DFT results

At the DD-r2SCAN level, a defect pair of a missing O atom and a Nb-for-Hf substitution in m-hafnia (lowest-energy configuration for each charge state) (remark: not checked against measurements) shows a transition level above valence band (0/-1) of 5.02 eV, a pressure coefficient of the transition level's height above the valence band (0/-1) of 25 meV/GPa and a pressure coefficient of the transition level's depth below the conduction band (0/-1) of -17 meV/GPa.